{"compound": "(11-20)-oriented RbMgCrF6 surface", "space_group": "P312", "system": "10.5 Å thick film", "method": "r²SCAN+rVV10", "max. atomic spin moment ms [μ_B]": 2.549}
{"compound": "Sr3AlO4H", "space_group": "I4/mcm", "system": "neutral missing strontium atom (10-fold site), periodic cell with 36 atoms", "method": "r²SCAN", "remark": "doubtful: the moment doesn't fit the electron count, so bands are partly filled on this k-mesh", "computed maximum gap around the Fermi energy [eV]": 5.354, "computed energy gap between occupied and unoccupied states [eV]": 0.000}
{"compound": "(100)-oriented K2CdSbH surface", "space_group": "P21/m", "system": "14.1 Å thick film", "method": "PET-OMat-S (machine-learned potential)", "surface formation energy [J m⁻²]": 0.11}
{"compound": "Sc2In2GaN5", "space_group": "Immm", "system": "Cd substituting for Sc, 1 in 6", "method": "SevenNet-l3i5 (machine-learned potential)", "substitution energy E_sub [eV]": 5.23}
{"compound": "Sr2MnPt7P3", "space_group": "F222", "system": "substitutional boron on the phosphorus site (4-fold site), sublattice concentration 1/6", "method": "GGA-PBEsol", "density of states within about 0.4 eV of the Fermi energy [states/eV per atom]": 0.447, "spin polarization ratio near the Fermi energy [%]": 8.34, "cell spin magnetic moment [μ_B]": 9.159, "max. atomic spin moment ms [μ_B]": 4.060}
{"compound": "CoNi2AgAl4", "space_group": "P4/mmm", "system": "neutral nickel-on-silver antisite, periodic cell with 32 atoms", "method": "HSE", "remark": "doubtful", "cell spin magnetic moment [μ_B]": 6.953}
{"compound": "TiV2Se6", "system": "neutral titanium-on-vanadium antisite in a sheet, 27 atoms per supercell, pure elements as reference", "method": "MS-B86bl", "remark": "doubtful: it includes the strain energy of another functional's geometry", "defect formation energy [eV]": -1.25}
{"compound": "(110)-oriented BaCaZn surface", "space_group": "P4/mmm", "system": "8.2 Å thick film", "method": "r²SCAN", "average nearest-neighbor distance ⟨dNN⟩ [Å]": 3.229, "slab thickness between the outermost nuclei [Å]": 6.020, "shortest nearest-neighbor distance [Å]": 3.076}